With PET-OMAD-S (machine-learned potential), we obtain for NiO (space group P42/mmc) a polycrystalline shear modulus in the Voigt-Reuss-Hill approximation of 55.83 GPa, a VRH Young's modulus of 153.4 GPa, a C11 of 285.0 GPa, a C12 of 101.3 GPa, a C13 of 179.5 GPa and a C33 of 433.8 GPa. Experiment gives NiO (Fm-3m) a shear modulus of 84 GPa (298 K, fully dense) and a Young's modulus of 220 GPa (298 K, fully dense).
Calculations on MoVTe4 (space group P-6m2) (-1.5% [1-100] uniaxial strain) with rVV10 yield a mean atomic volume of 26 Å3/atom.
With r2SCAN+rVV10, we obtain for ZrCo5 (space group F-43m) a total magnetic moment per atom of 1.3 μB/atom.
Calculations on Zr4CN2 (space group I-4m2) (with the lattice vectors of Nb4CN2) with PBEsol yield an electron-phonon resistivity at 300 K of 36 μΩ·cm.
Calculations on GeC (space group P42/mnm) with PET-OMAD-S+D3(BJ) (machine-learned potential) (remark: without LO-TO splitting) yield a top zone-centre optical mode of 813 cm⁻¹.
Calculations on MgRuAgSi (space group F-43m) with PBEsol yield an elastic Debye temperature θD of 264.4 K.
With LAK, we obtain for MgY2Ag (space group P4/mmm) a mean atomic volume of 27 Å3/atom.
With MACE-MPA-0 (machine-learned potential), we obtain for SnGe9 (space group R3m) (remark: without LO-TO splitting) a top zone-centre optical mode of 266 cm⁻¹.
With r2SCAN+rVV10, we obtain for CaMnBr5Cl (space group P1) a frequency of the lowest Γ-point optical mode (negative values denote imaginary frequencies) of 19.95 cm⁻¹.
Calculations on CrPb4 (space group Im-3m) with HISS (remark: not the ground state) yield a total magnetic moment per atom of 0.7 μB/atom.
With r2SCAN, we obtain for CoPtAl5 (space group Cm) an electron-phonon resistivity at 300 K of 15 μΩ·cm.
Calculations on YRu2Ge2 (space group I4/mmm) with r2SCAN yield a DOS within ~0.2 eV of EF of 0.476 states/eV per atom, a Drude plasma energy ħω_p averaged over directions of 4.329 eV, a basal-plane Drude plasma energy ħω_p of 3.774 eV, a c-axis Drude plasma frequency of 5.266 eV, a direction-averaged ρλ of 15.31 10⁻¹⁶ Ω m² and a (ρλ)_ab of 19.34 10⁻¹⁶ Ω m².
With AM05, we obtain for Rb3NaCuI5 (space group Imm2) a heat of formation of -1.3 eV atom⁻¹.
Calculations on ScCo3Al2 (space group P4/mmm) with r2SCAN yield a mean atomic volume of 12 Å3/atom.
Calculations on MnFe2Pt3 (space group P4/mmm) with HSE03 (remark: not the ground state) yield a calculated band-gap energy of 0.0 eV.
Calculations on WPt4 (space group I4/m) with r2SCAN yield a calculated band-gap energy of 0.0 eV.